Computed values

| crystal | space group | functional | magnetization M [μB/atom] |
|---|---|---|---|
| Mn2OsAl3 | P4/mmm | HSE06 hybrid DFT | 1.29 |